First-principles data

HSE gives a neutral K-on-Ag antisite in KMgAgSe2 in Cmme (30-atom cell, from the pure elements) (remark: doubtful: it includes the strain energy of another functional's geometry) a defect formation energy of -0.8 eV.

HSE predicts that substitutional nickel on the aluminum site in Sr3Al2As4 in C2/c, monoclinic (1 in 8) has a calculated gap between filled and empty levels of 0.416 eV, a net spin moment of the cell of 1 μB and a largest spin moment on one atom of 1.218 μB.